{"formula": "AsNO", "sg": "#145", "xc": "DFT (PBEsol)", "remark": "without LO-TO splitting", "highest zone-center phonon [cm⁻¹]": 971}
{"formula": "CoIrAg", "sg": "#107", "case": "on the lattice of CoNiAg", "xc": "PBEsol+DMFT", "largest lasting moment of a d shell in the paramagnet [μB]": 0.577, "largest instantaneous moment of a d shell [μB]": 1.567, "mass enhancement of the quasiparticles": 1.537}
{"formula": "FrCsAgInCl6", "sg": "F-43m", "xc": "DFT (r2SCAN)", "computed band gap [eV]": 1.62}
{"formula": "wurtzite-derived ZnSiN2", "case": "+3.6% shear strain between [001] and [100]", "xc": "DFT (PBEsol)", "energy relative to the unstrained cell [meV/atom]": 3.933, "shear stress [GPa]": 3.412}